DFT results

Q: What does PET-OMAD-S (machine-learned potential) give for SrCaZnAs2 [Cmc21]?
A: The cell volume per atom is 24.3 A^3/atom.

Task: estimate the DFT-r2SCAN result for InB4P4Sb [I-4].
Answer: cell volume per atom 15.0 A^3/atom